A Zn atom (bonded to 5 O; 3.78 Å from the defect) at an O vacancy holding one H (charge +1; as H on metal; the missing O was bonded to 3 In and 1 Ga; nearest metals Ga at 1.9 Å, In at 2.2 Å, In at 2.4 Å, In at 2.6 Å and Ga at 3.6 Å) in amorphous InGaZnO4 was studied in HSE06 on r²SCAN geometries (remark: such values missed their lab check; a learned potential made the glass; the sign means little, as η is near 1), where its zinc-67 quadrupolar coupling C_Q equals -13.7 MHz.